Calculations on FeCo$_{5}$ (Cm, #8) (+3.6% shear deformation between [001] and [010]) with PBEsol yield a mean nearest-neighbor separation of 2.413 Å, a minimum first-shell distance around Fe of 2.428 Å and a first-shell Fe bond distance (max.) of 2.514 Å.
With PBE, we obtain for NaInS$_{2}$ (Pna2$_{1}$, #33) (remark: doubtful: it includes the strain energy of another functional's geometry) an E$_{f}$ of -0.9 eV/atom.
With PBE, we obtain for sodium hydroxide (Pbcm, #57) (-0.75% (010) biaxial strain) an average electron effective mass of 0.44 m₀.
With LDA, we obtain for NbPI (P-6m2, #187) a density of states within about 0.2 eV of the Fermi energy of 0.961 states/eV per atom.
Calculations on triniobium tin (Pm-3m, #221) (-1% (111) biaxial strain) with r2SCAN yield a density of states within about 0.2 eV of the Fermi energy of 0.932 states/eV per atom, a strain energy of 3.845 meV atom⁻¹ and a mean in-plane stress σ$_{∥}$ (positive = tensile) of -3.089 GPa.
Calculations on Li$_{4}$SiCS$_{6}$ (C2, #5) with PBE yield an atomic volume of 19 Å³/atom.
Calculations on TiSiC$_{2}$ (P6$_{3}$mc, #186) (uniaxial strain ε = -1.6% along [0001]) with PBEsol yield a strain energy of 1.697 meV atom⁻¹ and an axial stress under uniaxial loading (tensile positive) of -2.549 GPa.
Calculations on SnGeTe$_{2}$ (Pmn2$_{1}$, #31) (at 4 GPa) with rev-vdW-DF2 yield a first-shell Ge bond distance (max.) of 2.805 Å and a ΔV/V of -10.28 %.
Calculations on LiTiPd$_{2}$ (Fm-3m, #225) with PET-OMAD-S (machine-learned potential) yield an atomic volume of 14 Å³/atom.
With PBE+U, we obtain for CoFO3W (No. 14) an E$_{f}$ of -2.0 eV/atom.
With PBE, we obtain for hexagonal-diamond germanium (P6$_{3}$/mmc, #194) (uniaxial strain ∥ [11-20]: -2.25%, transverse dimensions constant) a strain energy of 5.158 meV atom⁻¹ and an axial stress under uniaxial loading (tensile positive) of -3.107 GPa.
Calculations on SbNbC$_{2}$ (P6$_{3}$mc, #186) with PBE+D3(BJ) yield an E$_{f}$ of 0.7 eV/atom.
With r2SCAN, we obtain for hexagonal cadmium selenide (ε$_{biax}$ = +2.4% in the (0001) plane, all other strains zero) an orientationally averaged effective hole mass (harmonic average) of 0.243 m₀, a strain energy of 10.55 meV atom⁻¹ and a mean in-plane stress σ$_{∥}$ (positive = tensile) of 2.553 GPa. As measured, unstrained CdSe (P63mc) has a hole mass of 0.6 m_e (density-of-states).
Calculations on Sn5GeSi10 (P2) with PBEsol yield an E$_{f}$ of 0.1 eV/atom.
Calculations on GaAlSb$_{2}$ (P-4m2, #115) with PBE yield an elastic Debye temperature θ$_{D}$ of 264.6 K.
With SevenNet-l3i5 (machine-learned potential), we obtain for zincblende indium arsenide (F-43m, #216) (+3% (110) biaxial strain) a lowest zone-center optical phonon frequency (negative if imaginary) of 187.1 cm^-1.